Computed values

Task: estimate the r²SCAN+U result for BaCo<sub>2</sub>Si<sub>2</sub>O<sub>7</sub> (C2/c) (at a temperature of 600 K).
Answer: lattice thermal conductivity within one 100 nm grain (a) 0.83 W/(m K), lattice thermal conductivity within one 100 nm grain (b) 1.2 W/(m K) and lattice thermal conductivity within one 100 nm grain (c) 1.2 W/(m K)

Task: estimate the r²SCAN+rVV10 result for SbAs<sub>2</sub>P (Pm) (at a temperature of 600 K).
Answer: cubic forces at classical thermal displacements percent of harmonic 25, four phonon percent of heat carrying phonons scattering 26 and tunnelling percent of conductivity 2

Task: estimate the r2SCAN meta-GGA result for Ba2Y(CO3)2F3 (Pbcn).
Answer: rms displacement at 298 K (F, a) 0.115 Å, rms displacement at 298 K (F, b) 0.107 Å and rms displacement at 298 K (F, c) 0.103 Å

Task: estimate the r2SCAN meta-GGA result for Cu2BeSiSe4 (I-42m) (at 300 K).
Answer: lattice thermal conductivity within one 100 nm grain (a) 4.4 W/(m K), lattice thermal conductivity within one 100 nm grain (b) 4.4 W/(m K) and lattice thermal conductivity within one 100 nm grain (c) 3.0 W/(m K)

Q: What does r²SCAN+U and HSE06 give for Ba2NdMoO6 (P-1)?
A: The static permittivity is 40.

Q: What does r²SCAN+U give for Mg<sub>14</sub>ZnCoO<sub>16</sub> (magnesium zinc cobalt oxide) (P4/mmm) (at a temperature of 300 K)?
A: The lattice thermal conductivity is 27 W/(m K), the isotopically pure lattice thermal conductivity is 28 W/(m K), the lattice thermal conductivity in 100 nm grains is 12 W/(m K), the lattice thermal diffusivity is 8.0 mm²/s, the isochoric heat capacity is 3.32 MJ/(m³ K) and the heat capacity weighted anharmonic linewidth percent of frequency is 0.94.

Task: estimate the HSE06+SOC result for p-type transport in Bi<sub>2</sub>S<sub>6</sub>O<sub>21</sub> (P-1) (remark: The holes are so heavy that they may hop rather than move in bands, which the calculation assumes).
Answer: Seebeck coefficient at 900 K (doping 1e+18 per cm³) 816 μV/K, Seebeck coefficient at 900 K (doping 1e+19 per cm³) 618 μV/K, Seebeck coefficient at 900 K (doping 1e+20 per cm³) 420 μV/K and Seebeck coefficient at 900 K (doping 1e+21 per cm³) 228 μV/K

Task: estimate the HSE06+SOC result for BiAuSeS (R3m).
Answer: undoped carriers of each sign (600 K) 8.6e+16 per cm³ and undoped carriers of each sign (900 K) 1.7e+18 per cm³

Task: estimate the r2SCAN meta-GGA result for HoAsS (Pnma) (at a temperature of 300 K).
Answer: median free path (heat carriers) 24 nm, median speed (heat carriers) 2.2 km/s and median lifetime (heat carriers) 12 ps

Q: What does HSE06+SOC give for p-type transport in In(TeO<sub>3</sub>)F (P2<sub>1</sub>/c)?
A: The Seebeck coefficient at 300 K (doping 1e+18 per cm³) is 662 μV/K, the Seebeck coefficient at 300 K (doping 1e+19 per cm³) is 464 μV/K, the Seebeck coefficient at 300 K (doping 1e+20 per cm³) is 268 μV/K and the Seebeck coefficient at 300 K (doping 1e+21 per cm³) is 100 μV/K.

Task: estimate the r2SCAN meta-GGA result for Ba<sub>5</sub>Au<sub>2</sub>O<sub>8</sub> (barium gold oxide) (I4/mmm).
Answer: energy above hull 0.0 meV/atom, cohesive energy 4.77 eV/atom, density 7.63 g/cm³ and formation energy with spin-orbit coupling -2.135 eV/atom

Task: estimate the r²SCAN+SOC result for Cu2ZnSiTeS3 (Cm) (remark: The undoped crystal's own electrons and holes change the coefficient by 10 μV/K or more up to 10¹⁸ per cm³ at 900 K, and the second set's often at heavier doping and lower temperature too. Those values hang on the gap, and on giving electrons and holes the same relaxation time. r2SCAN usually makes a gap too narrow. HSE06 gives these bands a gap of 1.84 eV).
Answer: undoped Seebeck coefficient (best conducting, 600 K) -293 μV/K, undoped Seebeck coefficient (best conducting, 900 K) -238 μV/K, undoped Seebeck coefficient (second, 600 K) -737 μV/K, undoped Seebeck coefficient (second, 900 K) -506 μV/K, undoped Seebeck coefficient (third, 600 K) -896 μV/K and undoped Seebeck coefficient (third, 900 K) -602 μV/K

Task: estimate the r2SCAN meta-GGA result for the Hf-Au-In compound HfAuIn (F-43m).
Answer: rms displacement along one axis (In, 0 K) 3.5 pm, rms displacement along one axis (In, 300 K) 7.4 pm, rms displacement along one axis (Hf, 0 K) 3.0 pm, rms displacement along one axis (Hf, 300 K) 6.7 pm, rms displacement along one axis (Au, 0 K) 2.9 pm and rms displacement along one axis (Au, 300 K) 6.9 pm

Q: What does r²SCAN and HSE06 give for Na<sub>4</sub>PuO<sub>4</sub>(OH)<sub>3</sub>·2H<sub>2</sub>O (P-1)?
A: The electronic permittivity is 2.46, the ionic permittivity is 2.97, the refractive index is 1.57, the birefringence is 0.056, the reflectance below the gap is 0.049 and the electronic polarisability is 17.8 Å³ per formula unit.

Q: What does r2SCAN meta-GGA give for TaO (tantalum oxide) (Pm-3m)?
A: The phonon energy below which half of the resistivity at 77 K lies is 16 meV.

Q: What does r2SCAN meta-GGA give for layered α-LiAlO<sub>2</sub>?
A: The electron Frohlich coupling is 2.20, the electron polaron binding is 222 meV, the electron polaron mass is 0.82 m_e, the hole Frohlich coupling is 4.77, the hole polaron binding is 503 meV and the mean longitudinal polar phonon is 98 meV.

Task: estimate the r2SCAN meta-GGA result for the Sc-Sn compound ScSn<sub>2</sub> (I4<sub>1</sub>/amd).
Answer: plasma energy (a) 4.9 eV and plasma energy (c) 2.9 eV

Q: What does r²SCAN+U give for Na<sub>3</sub>Li<sub>3</sub>Fe<sub>2</sub>F<sub>12</sub> (sodium lithium iron fluoride) (Ia-3d)?
A: The calculated least direct gap is 4.07 eV.

Task: estimate the HSE06+SOC result for p-type transport in Ag<sub>3</sub>Cu<sub>3</sub>P<sub>2</sub>S<sub>8</sub> (P1).
Answer: highest power factor over relaxation time (300 K) 5.6 ×10¹⁰ W/(m K² s), highest power factor over relaxation time (600 K) 18 ×10¹⁰ W/(m K² s) and highest power factor over relaxation time (900 K) 30 ×10¹⁰ W/(m K² s)

Task: estimate the r²SCAN+U result for FeIn(BO3)2 (R-3) (at 300 K).
Answer: lattice thermal conductivity (a) 15 W/(m K), lattice thermal conductivity (b) 15 W/(m K) and lattice thermal conductivity (c) 13 W/(m K)

Q: What does r²SCAN+SOC give for electrons as charge carriers in K<sub>4</sub>PbO<sub>4</sub> (potassium lead oxide) (P-1)?
A: The Seebeck coefficient at 300 K (doping 1e+18 per cm³) is -420 μV/K, the Seebeck coefficient at 300 K (doping 1e+19 per cm³) is -229 μV/K and the Seebeck coefficient at 300 K (doping 1e+20 per cm³) is -78 μV/K.

Q: What does HSE06 hybrid DFT give for Bi<sub>2</sub>OSe<sub>2</sub> (Cmc2<sub>1</sub>)?
A: The electronic permittivity is 11.7, the refractive index is 3.42, the birefringence is 0.450, the reflectance below the gap is 0.299 and the electronic polarisability is 22.8 Å³ per formula unit.

Q: What does HSE06+SOC give for electrons as charge carriers in Cs<sub>3</sub>VO(CO<sub>3</sub>)(O<sub>2</sub>)<sub>2</sub> (Cm) (remark: The electrons are so heavy that they may hop rather than move in bands, which the calculation assumes)?
A: The Seebeck coefficient at 900 K (doping 1e+18 per cm³) is -758 μV/K, the Seebeck coefficient at 900 K (doping 1e+19 per cm³) is -560 μV/K, the Seebeck coefficient at 900 K (doping 1e+20 per cm³) is -361 μV/K and the Seebeck coefficient at 900 K (doping 1e+21 per cm³) is -157 μV/K.

Task: estimate the r²SCAN+rVV10 and HSE06 result for VSe<sub>4</sub> (vanadium selenide) (C2/c).
Answer: static permittivity 8

Task: estimate the r2SCAN meta-GGA result for Ni<sub>2</sub>Si (nickel silicide) (Pnma).
Answer: resistivity at 300 K (a) 18 μΩ cm, resistivity at 300 K (b) 17 μΩ cm and resistivity at 300 K (c) 20 μΩ cm
As measured, it has a resistivity of 25 μΩ cm (orthorhombic, approximate).

Q: What does r2SCAN meta-GGA give for YPt<sub>2</sub>Si<sub>2</sub> (yttrium platinum silicide) (P4/nmm)?
A: The highest phonon frequency is 397 cm-1, the mean phonon frequency is 192 cm-1, the Debye temperature of the mean phonon frequency is 368 K, the widest phonon gap is 127 cm-1, the zero point energy is 35.6 meV/atom and the isochoric specific heat at 298 K is 0.213 J/(g K).

Task: estimate the r²SCAN+SOC result for electrons in HgInPSe (R3m) (remark: The undoped crystal's own electrons and holes change the coefficient by 10 μV/K or more up to 10¹⁸ per cm³ at 600 K and up to 10¹⁸ at 900 K, and the second set's often at heavier doping and lower temperature too. Those values hang on the gap, and on giving electrons and holes the same relaxation time. r2SCAN usually makes a gap too narrow. HSE06 gives these bands a gap of 0.55 eV).
Answer: Seebeck coefficient at 900 K (doping 1e+18 per cm³) -116 μV/K and Seebeck coefficient at 900 K (doping 1e+19 per cm³) -113 μV/K

Task: estimate the r²SCAN+rVV10 result for Ba<sub>3</sub>SnP<sub>3</sub> (barium tin phosphide) (P2<sub>1</sub>/c) (at a temperature of 300 K).
Answer: lattice thermal conductivity 0.77 W/(m K), isotopically pure lattice thermal conductivity 0.77 W/(m K), lattice thermal conductivity in 100 nm grains 0.63 W/(m K), lattice thermal diffusivity 0.62 mm²/s, isochoric heat capacity 1.25 MJ/(m³ K) and heat capacity weighted anharmonic linewidth percent of frequency 3.3

Q: What does r2SCAN meta-GGA give for defect chalcopyrite HgAl<sub>2</sub>S<sub>4</sub>?
A: The mean phonon frequency (Hg) is 59 cm-1, the mean phonon frequency (Al) is 329 cm-1 and the mean phonon frequency (S) is 256 cm-1.

Q: What does HSE06+SOC give for electrons as charge carriers in BaZn(BO<sub>3</sub>)F (P-6)?
A: The Seebeck coefficient at 300 K (doping 1e+18 per cm³) is -402 μV/K, the Seebeck coefficient at 300 K (doping 1e+19 per cm³) is -212 μV/K and the Seebeck coefficient at 300 K (doping 1e+20 per cm³) is -68 μV/K.

Q: What does r²SCAN+rVV10 give for CdAlAsSe (R3m)?
A: The energy above hull is 11 meV/atom, the cohesive energy is 3.37 eV/atom and the density is 4.85 g/cm³.

Task: estimate the r²SCAN+rVV10 and r²SCAN result for ZnBeTe<sub>2</sub> (zinc beryllium telluride) (Pmc2<sub>1</sub>) (remark: signs depend on the cell's orientation).
Answer: piezoelectric stress coefficient (e15) 0.03 C/m², piezoelectric stress coefficient (e24) 0.02 C/m², piezoelectric stress coefficient (e31) 0.03 C/m², piezoelectric stress coefficient (e32) 0.04 C/m² and piezoelectric stress coefficient (e33) -0.19 C/m²